Calculated properties

| Compound | Space group | Case | Theory | Remark | Result | expt. |
|---|---|---|---|---|---|---|
| LaFeO3 | Imma | +1.6% biaxial strain in the (001) plane | vdW-DF2 | - | D(E) averaged from about 0.2 eV below to about 0.2 eV above EF 0.540 states/eV per atom; degree of spin polarisation around EF -49.41 %; maximum local spin moment 3.337 μB | unstrained LaFeO3 (orthorhombic perovskite, Pnma): ordered moment = 4.4 μB (for Fe, neutron diffraction) |
| In₂AlGaSe₄ | P1, No. 1 | +1.6% biaxial strain in the (010) plane | PET-OMAD-S (machine-learned potential) | - | strain energy 1.862 meV atom⁻¹; average in-plane normal stress (+ tensile, − compressive) 0.722 GPa | - |
| Ge₆SSe₃Te₂ | P3m1, No. 156 | - | DFT-PBEsol | - | directional harmonic mean hole mass ⟨1/mh*⟩⁻¹ 0.125 m₀ | - |
| MnCo₂Ni | P4/mmm, No. 123 | - | DFT-PBEsol | not the ground state; doubtful | crystallographic density Dx 9.553 g/cm^3; mean NN distance 2.398 Å; unit-cell parameter a 2.420 Å; c-axis lattice parameter 6.872 Å; average distance from the Co site to its 12 nearest neighbors 2.423 Å | - |
| Hf₃Co₂Ag₃ | P-62m, No. 189 | - | SevenNet-0 (machine-learned potential) | - | single-crystal elastic constant C44 38.11 GPa; isotropic Poisson ratio (VRH) 0.387; longitudinal sound speed in the polycrystalline material 3.598 km/s; S-wave velocity of the polycrystalline material 1.547 km/s; Debye temperature from elastic constants 200.3 K | - |
| C12H4N4S3 | Pna21 | at 3 GPa | rVV10 | - | minimum optical phonon frequency ω_min at the Γ point (imaginary modes negative) 29.27 cm^-1 | - |
| WV₃O₈ | Immm, No. 71 | - | DFT-r2SCAN | - | crystallographic density Dx 6.195 g/cm^3; mean NN distance 1.923 Å; unit-cell parameter a 5.851 Å; cell length b 6.467 Å; c-axis lattice parameter 6.583 Å; average distance from the V site to its 6 nearest neighbors 1.970 Å | - |
| CSe₂ (carbon diselenide) | Cmce, No. 64 | at 2 GPa | DFT (LDA) | - | cell volume per atom 22.6 Å3/atom | - |
| MgCdHg₂Se₄ | P3m1, No. 156 | -1% biaxial strain in the (0001) plane | DFT-HSE06 | - | calculated electronic band gap 0.57 eV | - |
| HfNiSi₂ | Cmcm, No. 63 | - | DFT-PBEsol | - | K0 175 GPa | - |
| C₈H₁₀FNO | P-1, No. 2 | - | r2SCAN+D3(BJ)-ATM | - | cell volume per atom 8.5 Å3/atom | - |
| Y₃PS₂ | C2/m, No. 12 | Immm order | optB88-vdW | - | D(E) averaged from about 0.4 eV below to about 0.4 eV above EF 0.375 states/eV per atom | - |
| MnPtSe3S | Pm | spins parallel | DFT-HSE06 | - | calculated electronic band gap 0.00 eV | - |
| V2ReS6 | Cm | - | HSE06+D3(BJ) | - | ΔHf -1.04 eV/atom | - |
| Ge₈H₂₆Al₂N₄ | P-1, No. 2 | - | rVV10 | - | K0 9 GPa | - |
| Mn₃Pt₂Pd₅ | P4/mmm, No. 123 | - | DFT-PBEsol | - | net magnetization 1.33 μ_B/atom | - |